Calculated properties

With r2SCAN ΔSCF on r2SCAN+rVV10 geometries, we obtain for a surface Pd atom (bonded to 9 Pd, and to Cl of the adsorbate; 0.1 Å above the adsorbate-free surface's top heavy atom) beside reacted SiHCl3 (split into Cl3Si (on Pd) and H (on Pd)) on clean Pd(111) surface (surface concentration Γ = 0.95 nm⁻²) (remark: its lab check passed, but had no case like this; other products may be lower) an E$_{B}$(Pd 3d5/2) (E$_{F}$ = 0, calibrated to one experimental line) of 335.01 eV, a ΔE$_{B}$(Pd 3d5/2) relative to the substrate line of -0.08 eV, an initial-state Pd 3d5/2 chemical shift referenced to the substrate signal of -0.18 eV and a relaxation contribution to the Pd 3d5/2 chemical shift with respect to the substrate peak of 0.10 eV.
With r2SCAN with semicore states, we obtain for an O atom (bonded to 2 Ga and 1 Zn at 1.81 to 1.93 Å) in amorphous GaZnO_x (Ga/Zn = 1/1) (pristine, quenched model 8) (remark: such values missed their lab check; a learned potential made the glass) a ¹⁷O QCC (C_Q) of 5.87 MHz.
Calculations on the reaction C2H5* + H* → C2H6(g) (recombinative desorption) at two top atoms that face each other across a trough (Ga-C2H5 and As-H) on otherwise clean GaAs(110) (1.35 nm² cell) with r2SCAN+rVV10 (remark: not checked against measurements) yield a reaction energy ΔE$_{r}$ to the isolated products of -0.55 eV, an E$_{rxn}$, adsorbed final state, no desorption of -0.81 eV and a product desorption energy of 0.26 eV.
With optB88-vdW//rev-vdW-DF2, we obtain for CH$_{3}$CH(CH$_{3}$)OH(ads) → CH$_{3}$CH(CH$_{2}$)OH(ads) + H(ads) on Ir(111) at a CH$_{2}$CHCH$_{2}$ precoverage of 2.9 nm⁻² (cell cross-section 1.03 nm^2) (remark: the same calculation in rev-vdW-DF2 missed its lab check on clean surfaces' barriers; the layer rearranges into a higher form than its reference, and a lower one may exist) a barrier height from the adsorbed reactant to the transition state of 0.99 eV and a ΔΔE_TS (covered − clean, each vs. gas phase) of 0.52 eV.
With dielectric-dependent r2SCAN hybrid on r2SCAN geometries, we obtain for Be interstitial at a perfect basal screw dislocation in GaN (gallium mononitride) [P6$_{3}$mc] (Burgers vector 1/3⟨11-20⟩, line along ⟨11-20⟩, core structure: shuffle set, in the middle of a six-membered ring, one defect per 12.7 Å of line) (remark: the same calculation in r2SCAN missed its lab check in Si; the core shifts or is rebuilt, so it depends on the defects' spacing) a defect–dislocation interaction energy at defect charge q = +2, with attraction counted as positive of 2.62 eV.
With PBEsol on r2SCAN geometries, we obtain for solute Sc atoms in WN (tungsten mononitride) [Pm$\bar{3}$m] (chemical potentials bounded by the elemental phases or spontaneous vacancy formation, competing compounds not considered) (remark: not checked against measurements; this route is in doubt) a Q$_{int}$ (equilibrium, W-rich, from the most stable site) of 7.37 eV and a Q$_{int}$ (equilibrium, N-rich, from the most stable site) of 7.37 eV.
With DFT-r2SCAN, we obtain for a Ga atom (bonded to 4 O; 3.58 Å from the defect) at an O vacancy with one H 3.0 Å away (charge -1; as H on metal; the missing O was bonded to 2 Ga and 2 Zn; the metals nearest to the vacant site are Ga at 1.1 Å, Ga at 1.7 Å, Zn at 2.5 Å, Ga at 3.2 Å and Zn at 3.4 Å) in amorphous GaZnO_x (Ga/Zn = 2/1) (remark: such values missed their lab check; a learned potential made the glass; metals trap two of the electrons; includes a lasting rearrangement of the glass) a ⁷¹Ga NMR quadrupolar coupling parameter C_Q of 22.6 MHz and an electric-field-gradient (EFG) asymmetry η of 0.14.
With one-shot HSE06 on r2SCAN+rVV10 orbitals and geometries, we obtain for a free-standing ($\bar{1}$11) slab of monoclinic (P21/c) ZrO$_{2}$ with 6 cation layers (adsorbate 2 H$_{2}$O on each face, 1 Sr on Zr site(s) and 1 O vacancy per 44 Å² surface cell, dopants in the outermost cation layer) (remark: the same calculation in r2SCAN+rVV10 missed its lab check; includes a lasting rearrangement of the host) a segregation energy from the film center, negative if favorable of -2.032 eV per Sr.
With TASK, we obtain for an O vacancy near the Al$_{2}$O$_{3}$/As-terminated GaAs(001) interface (2.2 Å into amorphous Al$_{2}$O$_{3}$ from interface 1, the upper As-terminated GaAs(001) face against Al$_{2}$O$_{3}$, site bonded to 4 Al) (remark: one site in one model; a metastable level in HSE06; includes a wider rearrangement of the stack; not converged with the cell's size; the same calculation in HSE06 missed its lab check) an E$_{t}$ − E$_{v}$ (+1/0), GaAs of 0.20 eV.
With PBEsol ΔSCF on r2SCAN+rVV10 geometries, we obtain for a C atom (in CH3; bonded to 3 H, and to Si of the surface; one of 2 alike) of reacted GaMe3 (split into CH3Ga (on N) and 2 × CH3 (on Si)) on pristine (10$\bar{1}$0) facet of β-phase Si$_{3}$N$_{4}$ (surface concentration Γ = 0.76 nm⁻²) (remark: not checked against measurements; other products may be lower) a C 1s CLS (ref.: C bonded to 3 H and Ga in GaMe3 gas) of 0.60 eV.
With DFT-r2SCAN, we obtain for an O atom (bonded to 1 In and 3 Zn; 3.22 Å from the defect) at an O vacancy (charge 0; the missing O was bonded to 2 In and 2 Zn; nearest metals Zn at 1.7 Å, In at 1.8 Å, In at 2.1 Å, Zn at 2.3 Å and Zn at 3.0 Å) in amorphous InZnO_x (In/Zn = 1/1) (remark: such values missed their lab check; a learned potential made the glass) a ¹⁷O QCC (C_Q) of 2.56 MHz and an electric-field-gradient (EFG) asymmetry η of 0.43.
With r2SCAN+rVV10, we obtain for one Ir adatom on free-standing monolayer h-BN with a four-atom hole (one N and its three neighbours) whose 6 rim atoms each carry one H (saddle-point geometry for through-sheet diffusion) a distortion energy of the sheet of 1.85 eV.
With transition-state theory with Eckart tunneling on PW6B95-D3(BJ)//ωB97X-D3(BJ), we obtain for gas-phase Al(CH$_{3}$CH(CH$_{3}$)O)(CH$_{3}$)(OH) + H$_{2}$O → Al(CH$_{3}$CH(CH$_{3}$)O)(OH)$_{2}$ + CH$_{4}$ (remark: the same calculation in ωB97M-V missed its lab check on rates) a log₁₀[k$_{∞}$(100 °C)/(cm³ molec⁻¹ s⁻¹)] of -14.1, a log₁₀[k$_{∞}$(200 °C)/(cm³ molec⁻¹ s⁻¹)] of -14.0, a log₁₀[k$_{∞}$(300 °C)/(cm³ molec⁻¹ s⁻¹)] of -13.9 and a log₁₀[k$_{∞}$(400 °C)/(cm³ molec⁻¹ s⁻¹)] of -13.8.
Calculations on an O atom (bonded to 4 Zn; 3.44 Å from the defect) at an O vacancy holding one H (charge -1; as H on metal; the missing O was bonded to 3 Zn; nearest metals Zn at 1.7 Å, Zn at 1.7 Å, Zn at 2.8 Å, Zn at 3.1 Å and In at 3.1 Å) in amorphous In-Zn oxide (In:Zn = 1:2) with DFT-r2SCAN (remark: not checked against measurements; a learned potential made the glass; it may ionize in a larger cell; metals trap two of the electrons, and in HSE06 such forms are almost never as stable as charge +1; includes a lasting rearrangement of the glass; without the cell's charged background, about 0.2 eV higher per unit of positive charge; with the core hole its sign may differ) yield an initial-state O 1s core-level shift (CLS) from the mean O binding energy in the defect-free film of -0.07 eV and an initial-state contribution to the O 1s binding energy shift, referenced to the same atom with no defect present of -0.12 eV.
Calculations on a Sb-on-N substitution (SbN) in 2H-aluminium nitride (N↑ − N↓ equivalent to 0 μB at q = +4 and 1 μB at q = +3, higher-lying local minimum at q = +3) with DFT-r2SCAN (remark: one charge is never the lowest (negative U); the spin is unsure; a lower electronic state was found; an unsure charge correction; one charge would lose its carrier to a band; such energies were too low in their lab check) yield an E$_{em}$^vert (e⁻ capture, initial q = +4) of 3.73 eV and a vertical optical ionization energy, hole to the valence band, initial charge state +4 of 1.17 eV.
With r2SCAN on r2SCAN+rVV10 geometries, we obtain for the reaction Ge-Se + CH3OH → Ge-OCH3 + H-Se of one molecule with one Ge-Se bond in GeSe (amorphous) (at one 2.41 Å bond picked for a low transition state and for a low product, with the attacked Ge bonded to 1 Se and 3 Ge, and the leaving Se to 2 Ge at an angle of 113° to the bond) (remark: the same calculation in r2SCAN+rVV10 missed its lab check on reaction energies; a learned potential made the glass; the attacked bond doesn't fully break) a ΔE$_{rxn}$ (vs. free molecule + empty glass, negative = favourable) of 0.84 eV.
With r2SCAN on r2SCAN+rVV10 geometries, we obtain for a Cl atom (bonded to 3 Mo of the surface; one of 3 alike) of reacted SiMeCl3 (split into CH3Si (on Mo) and 3 × Cl (on Mo)) on bare Mo(110) (coverage 0.89 per nm²) (remark: other products may be lower) a ground-state Bader charge of Cl of -0.65 e, a final-state partial charge on Cl from Bader analysis, including the charge of the core hole of -0.13 e, a Bader electron gain ΔN of the adsorbate in response to core ionization (overestimates the transferred charge) of 0.55 and a peak-to-peak variation of the initial-state chlorine 2p3/2 shift among like atoms of 0.20 eV.
With HSE06-D3(BJ) on r2SCAN+rVV10 geometries, we obtain for one Si atom on a suspended h-BN monolayer with a N-centred tetravacancy (the N and its three nearest neighbours removed) (remark: barely checked against measurements) an E$_{b}$ (most stable site, vs. free atom, positive when bound) of 9.41 eV and a relative stability vs an adatom on the pristine sheet at the deepest site (negative = more stable) of -8.63 eV.
With RPBE//r2SCAN+rVV10, we obtain for the etch step *Ti + *I → TiI(g) (the Ti is an adatom, and takes I from the terrace) on Ti(0001) with 0.8 I per nm² on its terrace (1.19 nm² cell) (remark: not checked against measurements; its electronic state is in doubt; r2SCAN+rVV10's magnetism here may be an artefact; the open-shell product is less sure) an overall reaction energy to the desorbed products of 4.07 eV and an E$_{des}$ of the gaseous product of 4.17 eV.
With ωB97M-V/SMD//B3LYP-D4, we obtain for the Si–N bond-breaking reaction between OH⁻ and a cluster mimicking silicon nitride (SiF$_{3}$-N(SiH$_{3}$)$_{2}$) under aqueous conditions (associative path, 1 extra explicit water, 1 M etchant) (remark: this method missed its lab check; the change with temperature is unreliable; with so few waters the barrier may be far off; ωB97M-V's Si-N barriers are far below those from measured etch rates) a free energy of activation ΔG$_{act}$ (80 °C, max. rise from reactants or any prior minimum) of 97.4 kJ mol⁻¹ and a base-10 logarithm of the per-bond Eyring rate in s⁻¹ at 80 °C and an etchant concentration of 1 mol L⁻¹ of -1.5.
Calculations on an In atom (bonded to 5 O at 2.09 to 2.16 Å) in amorphous In-Ga oxide (In:Ga = 1:1) (defect-free, quenched sample 8) with r2SCAN with semicore states (remark: such values missed their lab check, which had only other elements; a learned potential made the glass) yield a C_Q(¹¹⁵In) of 163 MHz.
With ωB97M-V//ωB97X-D3(BJ), we obtain for the gas-phase reaction CoCp2 + SiF(OSiH3)3 → CoCpF + Si(OSiH3)3(cyclo[CHCHCHCHCH]) (second reactant: a molecular model of a fluoride; surface modeled: silica) (remark: not checked against measurements; the saddle lies below the separated products) an enthalpy of activation at 298 K relative to the separated reactants on the quartet path of 127.8 kJ mol⁻¹.
With DFT-HSE06, we obtain for a Mo-on-Cd substitution (MoCd) in zinc-blende cadmium(II) telluride (total magnetic moment 2 μB for q = +2 and 3 μB for q = +1) (remark: from an extrapolated curve; such barriers missed their lab check, and real ones can be far lower) a height of the crossing point above the initial-state minimum in the configuration coordinate diagram, electron capture at q = +2 of 0.48 eV and a ΔE$_{b}$ for hole capture, q = +1 (classical, from potential energy curves along the configuration coordinate) of 0.00 eV.
Calculations on H migration toward the interior of RuAl at its Al/Ru-terminated (110) facet (weakest-bound H adatom, 10.5/nm² coverage (8 per cell), rest still adsorbed on the surface, transfer from the most stable surface site to the most stable site at most 2.15 Å deep, no tunneling correction) with BEEF-vdW + harmonic transition-state theory on rescaled rev-vdW-DF2 geometries and vibrations (remark: not checked against measurements) yield a base-10 logarithm of the rate constant in s⁻¹ at 200 °C of 1.8, a base-10 logarithm of the rate constant in s⁻¹ at 300 °C of 3.8 and a base-10 logarithm of the rate constant in s⁻¹ at 400 °C of 5.2.
Calculations on a Be-on-Si substitution (BeSi) in Si$_{2}$CN$_{4}$ (silicon carbodiimide nitride) [Aea2] (Δμ_Be = -2.6 eV, Δμ_Si = -2.98 eV, relative to the elemental phases) with r2SCAN with HSE06 band edges + a polaron self-interaction correction (remark: the host itself is unstable; the chemical potentials are unsure; not checked against measurements) yield a formation energy (charge -1, Fermi level at VBM) of 4.49 eV.
Calculations on Re on In's site in wurtzite InN [P63mc] (with chemical potentials relative to the elements of -0.07 eV for Re and 0 eV for In) with r2SCAN with HSE06 band edges (remark: an unsure finite-size correction; not checked against measurements) yield a formation energy (charge +4, Fermi level at VBM) of -3.18 eV and a defect formation energy at mid-gap of -1.83 eV.
With DFT-r2SCAN, we obtain for the Lu–Cu complex (Lu$_{Hf}$–Cu$_{i}$) in m-hafnium dioxide (lowest formation energy configuration for each q) (remark: not checked against measurements) a V$_{rel}$ (q = +2, E$_{F}$ = VBM) of 11.8 Å^3, a relaxation volume at charge +2, Fermi level at the bottom of the conduction band of 13.5 Å^3, a linear strain dependence of the formation energy under in-plane biaxial tension on (001), defect charge +2, Fermi level pinned at the valence band edge of -225 meV/% and a ∂E$_{form}$/∂ε for [100] uniaxial loading with free lateral relaxation, tensile strain positive, charge +2, Fermi energy at the VBM of -96 meV/%.
Calculations on gaseous Al(OH)(Me-amd)2 (name: bis(N,N'-dimethylacetamidinato)(hydroxo)aluminium) with binary-encounter-Bethe (BEB) theory on G0W0 levels//ωB97X-D3(BJ) (remark: not checked against measurements) yield a Maxwellian electron-impact ionization rate coefficient at T$_{e}$ = 2 eV of 1.3e-15 m³/s, a Maxwellian electron-impact ionization rate coefficient at T$_{e}$ = 3 eV of 8.9e-15 m³/s, a Maxwellian electron-impact ionization rate coefficient at T$_{e}$ = 5 eV of 5.2e-14 m³/s and a Maxwellian electron-impact ionization rate coefficient at T$_{e}$ = 10 eV of 2.6e-13 m³/s.
Calculations on vacancy-mediated Hf diffusion in RuTi [Pm$\bar{3}$m] (substitutional on the Ti site, paired with a Ti vacancy, chemical potentials limited by the elemental phases or spontaneous vacancy formation, competing compounds neglected) with optB86b-vdW on r2SCAN geometries (remark: the same calculation in r2SCAN missed its lab check; diffusion in real samples may be far faster) yield a diffusion activation energy at the equilibrium vacancy concentration under Ru-rich conditions of 4.51 eV and a diffusion activation energy at the equilibrium vacancy concentration under Ti-rich conditions of 6.04 eV.
Calculations on the reaction O-W(NtBu)2(NMe2)* + NH2 → O-W(NtBu)2(NMeCH2)* + NH3 (hydrogen abstraction by a radical; following O-H* + W(NtBu)2(NMe2)2 → O-W(NtBu)2(NMe2)* + HNMe2; the grafted W is bonded to one O of the surface) on α-cristobalite SiO$_{2}$(101) with a single-silanol density of 4.9 nm⁻² (slab area 1.63 nm² per cell) with RPBE//r2SCAN+rVV10 (remark: not checked against measurements; no other adsorption site was searched) yield an adsorption energy prior to reaction (negative values indicate binding) of 0.07 eV.
Calculations on a Zn atom (bonded to 4 O; 3.52 Å from the defect) at an O vacancy (charge 0; the missing O was bonded to 1 In and 2 Ga; nearest metals In at 1.6 Å, Ga at 1.7 Å, Ga at 2.2 Å, Zn at 3.4 Å and Zn at 3.5 Å) in amorphous In-Ga-Zn oxide (In:Ga:Zn = 2:1:1) with HSE06 on r2SCAN geometries (remark: such values missed their lab check; a learned potential made the glass) yield a ⁶⁷Zn C_Q of 24.8 MHz.
With DFT-r2SCAN, we obtain for a Ga atom (bonded to 5 O; to 6 O without the defect; 2.23 Å from the defect) at an O vacancy (charge +2; the missing O was bonded to 2 In and 2 Ga; nearest metals Ga at 2.2 Å, Ga at 2.3 Å, In at 2.3 Å, In at 2.4 Å and Ga at 3.6 Å) in amorphous InGaO_x (In/Ga = 3/1) (remark: such values missed their lab check; a learned potential made the glass) a ⁷¹Ga NMR quadrupolar coupling parameter C_Q of 18.9 MHz and an electric-field-gradient (EFG) asymmetry η of 0.23.